Relaxed structures from a DFT study of these cases:
- MoO2Cl2 adsorbed on a full inhibitor layer of butylphosphonic acid (bound by BuPO3H2 → PC4H10O3* + ½ H2; 4.8 per nm²) on bare Pt(111)
- the reaction [C4H9O3P]H* + MoO2Cl2 → [C4H9O3P]MoO2Cl* + HCl at a full inhibitor layer of butylphosphonic acid (bound by BuPO3H2 → PC4H10O3* + ½ H2; 4.8 per nm²) on bare Pt(111)
- the reaction MoO2Cl2 → MoO2Cl* + Cl* at a full inhibitor layer of butylphosphonic acid (bound by BuPO3H2 → PC4H10O3* + ½ H2; 4.8 per nm²) on bare Pt(111)
- MoO2Cl2 adsorbed on a full inhibitor layer of butylphosphonic acid (bound by BuPO3H2 → PC4H10O3* + ½ H2; 4.8 per nm²), less one molecule per cell, on bare Pt(111)
- the reaction MoO2Cl2 → MoO2Cl* + Cl* at a full inhibitor layer of butylphosphonic acid (bound by BuPO3H2 → PC4H10O3* + ½ H2; 4.8 per nm²), less one molecule per cell, on bare Pt(111)

They can include metastable forms and reference structures, such as a clean host or a free molecule. Learned potentials proposed many of the starting structures, and made any amorphous part.

A slab (C32Cl2H80MoO26P8Pt100), relaxed in r2SCAN+rVV10 with the first 50 atoms held:
249
Lattice="13.878 0 0 -6.939 12.0187 0 0 0 32.5" pbc="T T F"
Pt 0 1.602 6
Pt 2.776 1.602 6
Pt 5.551 1.602 6
Pt 8.327 1.602 6
Pt 11.102 1.602 6
Pt -1.388 4.006 6
Pt 1.388 4.006 6
Pt 4.163 4.006 6
Pt 6.939 4.006 6
Pt 9.715 4.006 6
Pt -2.776 6.41 6
Pt 0 6.41 6
Pt 2.776 6.41 6
Pt 5.551 6.41 6
Pt 8.327 6.41 6
Pt -4.163 8.814 6
Pt -1.388 8.814 6
Pt 1.388 8.814 6
Pt 4.163 8.814 6
Pt 6.939 8.814 6
Pt -5.551 11.217 6
Pt -2.776 11.217 6
Pt 0 11.217 6
Pt 2.776 11.217 6
Pt 5.551 11.217 6
Pt 1.388 0.801 8.266
Pt 4.163 0.801 8.266
Pt 6.939 0.801 8.266
Pt 9.715 0.801 8.266
Pt 12.49 0.801 8.266
Pt 0 3.205 8.266
Pt 2.776 3.205 8.266
Pt 5.551 3.205 8.266
Pt 8.327 3.205 8.266
Pt 11.102 3.205 8.266
Pt -1.388 5.609 8.266
Pt 1.388 5.609 8.266
Pt 4.163 5.609 8.266
Pt 6.939 5.609 8.266
Pt 9.715 5.609 8.266
Pt -2.776 8.012 8.266
Pt 0 8.012 8.266
Pt 2.776 8.012 8.266
Pt 5.551 8.012 8.266
Pt 8.327 8.012 8.266
Pt -4.163 10.416 8.266
Pt -1.388 10.416 8.266
Pt 1.388 10.416 8.266
Pt 4.163 10.416 8.266
Pt 6.939 10.416 8.266
Pt 0.021 0.03 10.515
Pt 2.794 0.01 10.537
Pt 8.323 0.012 10.522
Pt -1.361 2.404 10.535
Pt 4.162 2.404 10.525
Pt 6.96 2.386 10.534
Pt 9.711 2.393 10.507
Pt -2.755 4.815 10.513
Pt 0.031 4.8 10.543
Pt 5.533 4.788 10.511
Pt 8.327 4.818 10.483
Pt -4.141 7.215 10.525
Pt -1.403 7.2 10.533
Pt 1.377 7.215 10.523
Pt 4.156 7.195 10.484
Pt 6.946 7.232 10.518
Pt -5.554 9.618 10.52
Pt -2.774 9.637 10.53
Pt 0.012 9.6 10.533
Pt 2.763 9.603 10.51
Pt 5.577 9.604 10.52
Pt -1.398 12.003 10.521
Pt 4.173 12.009 10.481
Pt 1.375 2.425 10.601
Pt 2.773 4.766 10.578
Pt 11.105 1.599 12.74
Pt 9.72 3.991 12.735
Pt 2.787 6.401 12.745
Pt 5.561 6.41 12.749
Pt 4.17 8.799 12.739
Pt 2.792 11.207 12.748
Pt 5.539 11.203 12.745
Pt 2.758 1.632 12.787
Pt 5.564 1.594 12.76
Pt -1.408 4.004 12.784
Pt 6.969 4.01 12.753
Pt -0.023 6.423 12.781
Pt 8.311 6.409 12.755
Pt -4.164 8.823 12.771
Pt -1.395 8.814 12.778
Pt -5.547 11.217 12.756
Pt 0.012 11.216 12.764
Pt -0.02 1.567 12.994
Pt 8.336 1.593 12.981
Pt 4.208 3.994 12.959
Pt -2.803 6.41 12.962
Pt 1.397 8.808 12.953
Pt 6.942 8.816 12.976
Pt -2.773 11.229 12.991
Pt 1.334 4.058 13.067
C -0.064 1.219 15.029
C 8.676 1.566 15.019
C 4.508 3.863 15.001
C -3.114 6.218 14.992
C 1.63 8.867 15.005
C 7.032 8.906 15.039
C -2.598 11.32 15.049
H 9.7 1.939 15.127
C 1.401 4.436 15.105
H 9.848 5.624 15.098
H 0.027 0.138 15.178
H 5.37 3.217 15.164
H 2.317 5.014 15.209
H -3.898 8.225 15.226
H 2.622 9.301 15.171
H 5.386 10.301 15.246
H 0.362 10.606 15.188
H -1.658 11.856 15.219
H 8.672 0.512 15.316
H 2.967 0.94 15.336
H 4.017 5.96 15.325
H 0.009 6.089 15.27
H 1.651 7.826 15.344
H 7.875 9.573 15.255
H 0.866 1.674 15.374
H -1.572 2.736 15.399
H 3.627 3.334 15.368
H 7.546 3.366 15.446
H -2.281 5.62 15.364
H 7.301 7.897 15.371
H -2.466 10.285 15.378
H 5.711 5.573 15.534
H 1.56 3.454 15.561
H 11.768 1.093 15.707
C 4.697 5.189 15.713
H 4.983 8.64 15.655
C 5.776 9.395 15.733
C 0.574 9.671 15.731
C 12.628 1.767 15.802
C 0.298 5.18 15.827
C -3.251 7.513 15.761
H -0.375 9.122 15.757
H -4.636 11.39 15.768
C -3.723 11.995 15.804
C 7.746 2.382 15.894
H -0.605 4.567 15.91
H -2.275 8.003 15.864
H 6.779 1.878 16.004
H 9.012 6.799 16.976
H 9.297 3.208 17.117
H 1.659 6.244 17.114
C -3.866 7.218 17.126
C 1.042 10.027 17.142
H 1.943 10.644 17.066
H 4.484 0.934 17.247
C 4.447 5.017 17.21
C 0.788 5.589 17.226
C 6.068 9.713 17.203
C 3.64 0.232 17.256
C -0.839 1.939 17.266
H 0.042 2.588 17.294
C 8.415 2.575 17.26
H 6.781 10.545 17.253
H 3.466 4.558 17.36
H -0.325 11.691 17.359
H -0.639 7.199 17.508
H 4.307 10.943 17.529
H 2.013 1.619 17.625
H 8.775 1.607 17.619
H 5.159 4.301 17.623
H -3.286 6.438 17.632
H -4.553 9.24 17.558
H -0.53 0.978 17.687
H 11.593 3.49 17.698
H 5.402 6.907 17.713
H 3.639 6.966 17.691
H 6.559 8.86 17.681
H 1.326 9.122 17.686
H -2.93 11.322 17.701
H 1.126 4.702 17.773
C -0.024 10.798 17.92
H 7.141 4.175 17.971
C -0.283 6.307 18.04
C 4.498 6.342 17.965
C -3.961 8.445 18.026
H 4.089 9.255 17.989
C 4.809 10.08 17.986
C 2.524 0.795 18.135
C 11.962 2.561 18.149
H -0.924 10.192 18.068
H -1.156 5.662 18.191
H -2.97 8.855 18.249
H 11.098 1.899 18.267
C 7.506 3.2 18.315
H 1.769 0.039 18.379
H 6.634 2.578 18.539
O 7.812 7.424 19.156
O 4.127 2.583 19.345
O 8.835 0.001 19.37
P 0.542 11.37 19.528
O 9.404 4.626 19.576
O 1.329 7.892 19.622
P 9.171 8.04 19.601
P 3.168 1.482 19.668
O 0.163 3.386 19.695
P 0.207 6.885 19.68
P 5.175 10.53 19.693
O 6.112 11.689 19.701
P -1.296 2.979 19.798
H 3.879 3.939 19.807
P 4.506 6.109 19.756
H 7.139 7.008 19.774
P 8.36 3.562 19.854
H 8.925 1.404 20.027
H 9.716 5.978 20.043
H 3.11 11.273 20.031
O 6.519 0.451 20.056
H 10.821 4.268 20.082
O 3.613 4.903 20.097
H 2.853 7.526 20.17
O -1.045 7.66 20.229
H 0.868 9.309 20.224
H 5.57 0.265 20.282
H 1.276 2.458 20.263
O -2.075 4.223 20.314
H 0.422 4.749 20.251
O 5.923 6.04 20.252
O -3.833 6.924 20.264
O 3.913 0.311 20.419
H 12.667 0.892 20.417
O 9.107 2.322 20.397
O 3.815 7.367 20.401
O 5.829 9.295 20.402
O 3.825 10.708 20.449
H -1.836 7.169 20.518
O -4.749 9.26 20.469
O 0.514 10.198 20.536
O 1.993 1.839 20.61
O 0.581 5.702 20.586
H 6.751 4.762 20.736
H 5.169 8.64 20.699
O 12.34 1.808 20.765
O 7.322 3.961 20.932
H -3.576 11.854 21.146
O -4.395 11.141 22.168
O -2.844 8.854 22.375
Mo -4.381 9.479 22.607
Cl 7.775 7.906 22.664
Cl -4.465 9.687 24.861

A slab (C32Cl2H80MoO26P8Pt100), relaxed in r2SCAN+rVV10 with the first 50 atoms held:
249
Lattice="13.878 0 0 -6.939 12.0187 0 0 0 32.5" pbc="T T F"
Pt 0 1.602 6
Pt 2.776 1.602 6
Pt 5.551 1.602 6
Pt 8.327 1.602 6
Pt 11.102 1.602 6
Pt -1.388 4.006 6
Pt 1.388 4.006 6
Pt 4.163 4.006 6
Pt 6.939 4.006 6
Pt 9.715 4.006 6
Pt -2.776 6.41 6
Pt 0 6.41 6
Pt 2.776 6.41 6
Pt 5.551 6.41 6
Pt 8.327 6.41 6
Pt -4.163 8.814 6
Pt -1.388 8.814 6
Pt 1.388 8.814 6
Pt 4.163 8.814 6
Pt 6.939 8.814 6
Pt -5.551 11.217 6
Pt -2.776 11.217 6
Pt 0 11.217 6
Pt 2.776 11.217 6
Pt 5.551 11.217 6
Pt 1.388 0.801 8.266
Pt 4.163 0.801 8.266
Pt 6.939 0.801 8.266
Pt 9.715 0.801 8.266
Pt 12.49 0.801 8.266
Pt 0 3.205 8.266
Pt 2.776 3.205 8.266
Pt 5.551 3.205 8.266
Pt 8.327 3.205 8.266
Pt 11.102 3.205 8.266
Pt -1.388 5.609 8.266
Pt 1.388 5.609 8.266
Pt 4.163 5.609 8.266
Pt 6.939 5.609 8.266
Pt 9.715 5.609 8.266
Pt -2.776 8.012 8.266
Pt 0 8.012 8.266
Pt 2.776 8.012 8.266
Pt 5.551 8.012 8.266
Pt 8.327 8.012 8.266
Pt -4.163 10.416 8.266
Pt -1.388 10.416 8.266
Pt 1.388 10.416 8.266
Pt 4.163 10.416 8.266
Pt 6.939 10.416 8.266
Pt 0.018 0.028 10.517
Pt 2.791 0.003 10.531
Pt 8.326 0.015 10.521
Pt -1.369 2.397 10.541
Pt 4.154 2.404 10.513
Pt 6.959 2.394 10.513
Pt 9.709 2.389 10.522
Pt -2.752 4.812 10.509
Pt 0.034 4.802 10.544
Pt 5.531 4.794 10.506
Pt 8.335 4.825 10.479
Pt -4.134 7.211 10.535
Pt -1.398 7.196 10.537
Pt 1.384 7.22 10.532
Pt 4.156 7.199 10.486
Pt 6.95 7.233 10.52
Pt -5.551 9.613 10.523
Pt -2.774 9.626 10.533
Pt 0.015 9.593 10.534
Pt 2.761 9.607 10.516
Pt 5.574 9.609 10.517
Pt -1.396 11.994 10.506
Pt 4.17 12.013 10.488
Pt 1.366 2.424 10.597
Pt 2.776 4.769 10.587
Pt 5.566 1.584 12.718
Pt 6.981 4.022 12.729
Pt 9.729 3.993 12.734
Pt 5.563 6.414 12.746
Pt 4.163 8.802 12.742
Pt 0.017 11.208 12.749
Pt 5.532 11.212 12.75
Pt 2.752 1.625 12.774
Pt 11.097 1.602 12.779
Pt -1.392 3.994 12.774
Pt -0.009 6.422 12.786
Pt 2.795 6.405 12.758
Pt 8.324 6.417 12.768
Pt -4.164 8.813 12.786
Pt -1.389 8.806 12.786
Pt -5.554 11.216 12.757
Pt 2.793 11.216 12.759
Pt -0.026 1.57 13.014
Pt 8.328 1.602 12.975
Pt 4.231 3.976 12.957
Pt -2.795 6.399 12.982
Pt 1.398 8.82 12.994
Pt 6.925 8.824 12.96
Pt -2.773 11.22 12.955
Pt 1.358 4.058 13.058
C 8.217 1.564 15.038
C 4.668 3.751 14.973
C -2.878 5.995 15.009
C 6.957 8.927 15.018
C 1.658 8.962 15.046
C -2.56 11.355 15
C -0.057 1.231 15.054
H 5.528 3.08 15.078
C 1.494 4.379 15.101
H -2.124 5.216 15.14
H -1.582 11.828 15.147
H 13.682 0.155 15.2
H 3.083 1.053 15.219
H 2.491 4.802 15.201
H 10.018 5.548 15.195
H 2.667 9.369 15.174
H 7.796 9.596 15.239
H 0.443 10.741 15.187
H 8.879 0.745 15.342
H 7.185 1.277 15.272
H 5.878 5.498 15.348
H 0.316 6.197 15.276
H 7.227 7.919 15.345
H -4.028 8.67 15.29
H 5.283 10.296 15.257
H 0.966 1.47 15.351
H 3.797 3.236 15.387
H 7.942 3.676 15.432
H 1.658 7.934 15.421
H -2.49 10.326 15.363
H -1.196 3.026 15.475
H 9.617 3.138 15.492
H 1.502 3.374 15.532
H 4.157 5.798 15.466
H -1.805 7.776 15.605
C 3.319 0.116 15.748
C 4.933 5.055 15.694
H 4.933 8.63 15.705
C 5.712 9.403 15.736
C 8.59 2.847 15.752
C 0.65 9.83 15.771
H -4.558 11.569 15.802
H 11.842 1.54 15.873
C -1.05 2.022 15.889
C 0.537 5.283 15.853
C -2.645 7.157 15.944
H -0.312 9.312 15.863
H -0.422 4.795 16.032
H 9.113 7.362 16.186
C -3.884 8.011 16.162
H -2.344 6.727 16.907
H 4.706 1.121 17.039
H 2.108 6.217 16.982
H 2.077 10.862 17.002
C 3.848 0.446 17.144
C 1.175 10.258 17.146
C 4.979 4.84 17.205
C 1.181 5.673 17.192
C 6.087 9.741 17.182
H 6.767 10.601 17.173
C -0.501 2.126 17.318
H 0.486 2.591 17.265
C 8.484 2.659 17.27
H -0.162 11.943 17.308
C -3.842 8.849 17.443
H -4.564 9.672 17.413
H 7.454 2.412 17.545
H 5.855 4.236 17.471
H 4.105 4.259 17.517
H -0.018 7.447 17.54
H 9.095 1.796 17.56
H 5.808 6.809 17.602
H 6.655 8.912 17.618
H -2.855 9.298 17.594
H -2.71 11.548 17.602
H -0.353 1.122 17.727
H 2.486 2.045 17.721
H 9.922 4.224 17.66
H 1.464 4.765 17.737
H 1.491 9.387 17.729
H 4.306 10.892 17.661
H 4.052 6.713 17.762
H -1.546 3.943 17.869
H 8.263 4.741 17.888
C 4.985 6.172 17.946
C 0.144 11.084 17.914
C 8.946 3.897 18.039
C 2.831 1.074 18.093
C 0.287 6.541 18.077
C 4.889 10.058 18.07
H -0.761 10.502 18.119
H 1.951 0.436 18.23
H 4.207 9.205 18.159
C -1.364 2.94 18.276
H 11.542 2.466 18.433
H -0.633 6.026 18.372
O 8.24 7.338 18.655
P -4.222 7.936 18.936
O -3.179 6.787 19.013
O 2.38 7.813 19.262
H 7.693 6.866 19.362
O 2.227 11.971 19.429
O 4.766 2.27 19.549
P 0.736 11.751 19.486
H 10.421 5.957 19.584
P 1.102 7.102 19.58
O 6.299 11.764 19.589
P 3.585 1.338 19.702
H 6.11 1.444 19.729
P 5.179 5.982 19.721
P 5.422 10.563 19.714
O 7.062 1.119 19.759
O 0.856 3.527 19.769
P 9.161 3.691 19.824
H 9.49 1.447 19.865
P -0.614 3.164 19.912
H 4.611 3.812 19.94
H 3.608 7.489 20.02
O 9.87 2.346 20.111
O 6.641 5.911 20.072
O -4.169 8.87 20.116
O -2.814 11.965 20.145
O 4.35 4.756 20.188
O 0.132 8.166 20.241
H 3.38 11.186 20.195
H 13.125 0.978 20.321
O 10.073 4.79 20.319
H 1.132 4.979 20.264
H 1.862 2.503 20.397
O 4.535 7.229 20.403
O 6.241 9.392 20.36
O 7.785 3.685 20.532
H 7.306 4.572 20.469
H 0.356 9.838 20.496
H -2.291 4.427 20.62
O -1.291 4.379 20.606
O 1.268 5.936 20.575
H 5.688 8.62 20.602
O 4.154 10.703 20.609
O 0.279 10.809 20.642
O 2.514 1.795 20.718
H -0.69 7.89 20.736
O -0.849 1.911 20.768
H -3.169 11.472 20.934
O -2.089 7.975 21.569
O -3.486 10.386 22.084
Mo -3.525 8.686 22.158
Cl 8.439 7.406 22.261
Cl -3.201 8.419 24.384

A slab (C32H80O24P8Pt100), relaxed in r2SCAN+rVV10 with the first 50 atoms held:
244
Lattice="13.878 0 0 -6.939 12.0187 0 0 0 27.5" pbc="T T F"
Pt 0 1.602 6
Pt 2.776 1.602 6
Pt 5.551 1.602 6
Pt 8.327 1.602 6
Pt 11.102 1.602 6
Pt -1.388 4.006 6
Pt 1.388 4.006 6
Pt 4.163 4.006 6
Pt 6.939 4.006 6
Pt 9.715 4.006 6
Pt -2.776 6.41 6
Pt 0 6.41 6
Pt 2.776 6.41 6
Pt 5.551 6.41 6
Pt 8.327 6.41 6
Pt -4.163 8.814 6
Pt -1.388 8.814 6
Pt 1.388 8.814 6
Pt 4.163 8.814 6
Pt 6.939 8.814 6
Pt -5.551 11.217 6
Pt -2.776 11.217 6
Pt 0 11.217 6
Pt 2.776 11.217 6
Pt 5.551 11.217 6
Pt 1.388 0.801 8.266
Pt 4.163 0.801 8.266
Pt 6.939 0.801 8.266
Pt 9.715 0.801 8.266
Pt 12.49 0.801 8.266
Pt 0 3.205 8.266
Pt 2.776 3.205 8.266
Pt 5.551 3.205 8.266
Pt 8.327 3.205 8.266
Pt 11.102 3.205 8.266
Pt -1.388 5.609 8.266
Pt 1.388 5.609 8.266
Pt 4.163 5.609 8.266
Pt 6.939 5.609 8.266
Pt 9.715 5.609 8.266
Pt -2.776 8.012 8.266
Pt 0 8.012 8.266
Pt 2.776 8.012 8.266
Pt 5.551 8.012 8.266
Pt 8.327 8.012 8.266
Pt -4.163 10.416 8.266
Pt -1.388 10.416 8.266
Pt 1.388 10.416 8.266
Pt 4.163 10.416 8.266
Pt 6.939 10.416 8.266
Pt 0.016 0.025 10.515
Pt 2.789 0.005 10.529
Pt 8.324 0.012 10.518
Pt -1.37 2.399 10.538
Pt 4.153 2.411 10.514
Pt 6.957 2.397 10.509
Pt 9.708 2.39 10.516
Pt -2.752 4.818 10.51
Pt 0.033 4.805 10.542
Pt 5.529 4.8 10.507
Pt 8.333 4.828 10.478
Pt -4.133 7.213 10.542
Pt -1.404 7.197 10.547
Pt 1.38 7.22 10.535
Pt 4.156 7.202 10.486
Pt 6.95 7.235 10.522
Pt -5.548 9.61 10.527
Pt -2.776 9.628 10.537
Pt 0.008 9.591 10.536
Pt 2.758 9.605 10.517
Pt 5.574 9.607 10.519
Pt -1.397 11.998 10.505
Pt 4.169 12.012 10.486
Pt 1.366 2.424 10.59
Pt 2.778 4.773 10.588
Pt 5.561 1.592 12.717
Pt 6.977 4.028 12.726
Pt 9.729 3.995 12.724
Pt 4.159 8.805 12.746
Pt 0.011 11.209 12.748
Pt 5.529 11.211 12.749
Pt 2.753 1.631 12.772
Pt 11.093 1.601 12.772
Pt -1.395 3.997 12.771
Pt -0.015 6.424 12.791
Pt 2.792 6.413 12.76
Pt 5.562 6.42 12.751
Pt 8.323 6.422 12.77
Pt -4.163 8.814 12.797
Pt -1.397 8.807 12.796
Pt -5.555 11.216 12.757
Pt 2.789 11.216 12.758
Pt -0.027 1.569 12.996
Pt 8.322 1.601 12.952
Pt 4.237 3.987 12.975
Pt 1.361 4.055 13.033
Pt -2.799 6.397 13.025
Pt 1.39 8.825 12.998
Pt 6.925 8.827 12.968
Pt -2.777 11.23 12.951
C -0.072 1.237 15.036
C 8.192 1.598 15.012
C 4.669 3.785 14.998
C -2.961 5.939 15.042
C 6.959 8.943 15.028
C -2.575 11.403 14.994
H 5.537 3.126 15.106
C 1.495 4.371 15.072
C 1.62 8.987 15.054
H 0.433 10.788 15.149
H -1.597 11.871 15.146
H 13.687 0.16 15.19
H 3.079 1.111 15.196
H 7.162 1.304 15.246
H 2.485 4.806 15.18
H -2.254 5.117 15.173
H 9.907 5.538 15.178
H 0.296 6.176 15.212
H 2.636 9.371 15.191
H 7.808 9.6 15.247
H 5.304 10.337 15.243
H 8.863 0.799 15.345
H 0.941 1.5 15.346
H 7.893 3.72 15.311
H -4.03 8.535 15.256
H -1.256 3.011 15.411
H 9.57 3.197 15.418
H 3.803 3.258 15.408
H 5.858 5.543 15.389
H 7.213 7.933 15.36
H 1.589 7.963 15.438
H -2.515 10.375 15.361
H 1.51 3.37 15.511
H 4.135 5.831 15.473
C 3.3 0.171 15.728
C 8.542 2.911 15.678
C 4.911 5.095 15.721
H 4.925 8.681 15.699
C 5.716 9.442 15.734
H 11.807 1.513 15.818
C -1.095 2.016 15.843
C 0.521 5.27 15.802
H -1.806 7.612 15.78
H -0.352 9.386 15.846
C 0.62 9.886 15.755
H -4.584 11.632 15.76
H -0.436 4.775 15.974
C -2.711 7.047 16.038
C -3.891 7.983 16.203
H 9.075 7.395 16.341
H 2.065 6.243 16.937
H -2.508 6.569 17.008
H 2.057 10.914 16.979
C 3.798 0.495 17.138
H 4.634 1.201 17.062
C 1.143 5.688 17.141
C 1.139 10.337 17.126
H 6.789 0.049 17.234
H 0.405 2.637 17.236
C 8.421 2.802 17.199
C 4.93 4.898 17.238
H -4.415 9.838 17.192
C 6.07 9.789 17.184
H 6.77 10.634 17.182
C -0.576 2.157 17.278
C -3.747 8.983 17.346
H -0.092 7.446 17.417
H -2.73 9.392 17.378
H 9.032 1.959 17.541
H 7.39 2.565 17.482
H 4.051 4.32 17.543
H 5.801 4.3 17.529
H 9.854 4.386 17.501
H 5.746 6.877 17.617
H 6.611 8.956 17.645
H 4.305 10.987 17.596
H -2.732 11.604 17.583
H -0.422 1.166 17.715
H 2.373 2.032 17.736
H 1.425 4.795 17.709
H 8.194 4.918 17.698
H 1.422 9.474 17.736
H -1.657 3.971 17.754
H 3.991 6.776 17.752
C 8.877 4.082 17.894
C 0.119 11.21 17.859
C 4.922 6.242 17.963
C 0.21 6.555 17.978
C 4.855 10.145 18.035
C 2.743 1.061 18.082
H 4.152 9.308 18.111
H -0.807 10.66 18.054
H 1.878 0.393 18.174
C -1.474 2.981 18.192
H -0.709 6.019 18.239
H 11.433 2.501 18.334
O 8.423 7.653 18.829
P -4.117 8.463 19.03
O 2.165 7.96 19.3
O 9.107 0.161 19.385
P 0.688 11.893 19.433
P 0.928 7.151 19.512
O -3.017 7.398 19.453
H 7.861 7.336 19.571
O 6.24 11.837 19.6
O 6.948 1.225 19.715
P 3.436 1.295 19.728
H 5.967 1.5 19.74
O 4.62 2.232 19.66
O 0.716 3.599 19.71
P 9.086 3.964 19.684
H -3.397 6.493 19.702
P 5.337 10.654 19.695
H 9.405 1.725 19.812
P -0.758 3.248 19.837
P 5.095 6.109 19.752
O -4.155 9.636 19.926
O 9.797 2.623 20.016
H 4.567 3.908 20.001
H 3.425 7.565 20.006
O 9.994 5.079 20.132
O -0.174 8.149 20.104
H 3.298 11.355 20.121
O 4.314 4.847 20.225
H 0.98 5.022 20.196
O 6.54 6.164 20.152
H -1.087 7.807 20.151
H -3.536 11.102 20.158
O -2.983 11.938 20.231
H 13.011 1.077 20.303
H 1.714 2.506 20.344
O 7.705 3.95 20.374
H -2.435 4.596 20.444
H 7.231 4.854 20.37
O 4.352 7.326 20.388
O 6.094 9.458 20.374
H 0.238 9.95 20.388
O -1.435 4.487 20.487
O 1.138 5.987 20.497
O 4.04 10.824 20.539
H 5.497 8.715 20.602
O 0.277 10.907 20.577
O 2.304 1.763 20.676
O -1.018 2.016 20.717
